Computed values

r²SCAN+D3(BJ) gives a neutral native In interstitial (In_i) in RbInS2 (I4/mcm) (relative to the pure elements, supercell of 32 atoms) an E_f of 4.11 eV.
r²SCAN predicts that a neutral B vacancy (site 1 of 2) in β-MoB2 (R-3m) (24-atom cell, Mo-rich) has an E_f of 2.11 eV.